Calculated properties

Eliashberg theory (on r²SCAN's linear response, with PBEsol's spin-orbit correction) gives Ta4GaC2 (Cmcm) a product of λ and the phonons' mean square energy in r2SCAN, with any correction for spin-orbit coupling of 405 meV² and a logarithmic mean energy of the phonons that couple in r2SCAN, with any correction for spin-orbit coupling of 18.9 meV.

r2SCAN meta-GGA predicts that RbOs2O6 beta-pyrochlore has a shear modulus of 85 GPa and a Young's modulus of 211 GPa.